First-principles data

According to r2SCAN+SOC, ZnPtBa [#63] has a calculated bandgap energy of 0.00 eV.
According to LAK, AlIrHf [#216] has a V/N of 19.7 Å3/atom.
According to SevenNet-0 (machine-learned potential), IrRuSc2 [#123] has a V/N of 16.7 Å3/atom.
According to PET-MAD-S 1.6 (machine-learned potential), Pt4MoZr [#47] has a lowest zone-center optical phonon frequency (negative if imaginary) of 72.19 cm^-1.
According to PBEsol, AgLi4Cl5 [#160] has a hole eff. mass (directional harmonic avg.) of 2.180 m0, a Voigt–Reuss–Hill shear modulus of 6.46 GPa, an isotropic Young's modulus in the Voigt–Reuss–Hill (VRH) scheme of 17.89 GPa, a C11 of 34.49 GPa and a C12 of 20.11 GPa.
At the HISS level, InCoSc2 [#123] ((100) in-plane biaxial strain of -1.5%, no out-of-plane cell relaxation) shows a lowest zone-center optical phonon frequency (negative if imaginary) of 131.9 cm^-1.
At the r2SCAN level, FePt [Amm2] shows a lowest zone-center optical phonon frequency (negative if imaginary) of 91.48 cm^-1.
At the MACE-MPA-0 (machine-learned potential) level, Al9AgMoW [#149] shows a bulk modulus K of 139 GPa.